Calculated properties

Task: estimate the r2SCAN molecular dynamics result for the recoil ejection of TiCl3 from the surface of initially bare TiN(100), then modified (added Cl: 16.8 per nm²) (kick along the outward normal to the group TiCl3 as a whole, which has 3 Ti-Cl bonds to the surface and whose Ti lies 1.69 Å below the highest atom, 0.71 nm² cell at 0 K, one trajectory after a recoil of 2.662 eV) (remark: may be off, as the trajectory didn't conserve energy well).
Answer: magnetic moment within the TiCl3's atomic spheres (at 30.45 fs) 0.00 μB, magnetic moment within the TiCl3's atomic spheres (at 66.94 fs) 0.00 μB, magnetic moment within the TiCl3's atomic spheres (at 131.5 fs) 0.55 μB, magnetic moment within the TiCl3's atomic spheres (at 235.36 fs) 0.77 μB and magnetic moment within the TiCl3's atomic spheres (at 330.79 fs) 0.76 μB